Calculated properties

La_Hf at the 180° domain wall on (010) in polar orthorhombic Hf0.5Zr0.5O2 (space group Pca2_1), with the tetragonal pattern reversed and the polar layers in register, which is locally Pbca, cations ordered in planes that alternate along c, at +1% biaxial strain across the polar axis, charge -1, defect at (0, 0, 0) of the non-polar parent's cell, one defect per 53 Å² of wall
functional: r²SCAN+rVV10
d_min(La) at the lowest-energy domain-wall site: 2.25 Å
Bader charge of La at its most stable site at the domain wall: 2.14 e
shortest lanthanum bond in the energetically preferred domain: 2.24 Å
net atomic charge of La from Bader analysis, preferred domain: 2.14 e

La replacing Al at the 180° (10-10) DW in wurtzite-phase AlN, zigzag inversion domain wall IDB*, defect charge 0, one defect in every 93 Å² of wall plane
functional: r²SCAN+rVV10
d_min(La) at the lowest-energy domain-wall site: 2.26 Å
Bader charge of La at its most stable site at the domain wall: 1.79 e
shortest lanthanum bond in the energetically preferred domain: 2.26 Å
net atomic charge of La from Bader analysis, preferred domain: 1.79 e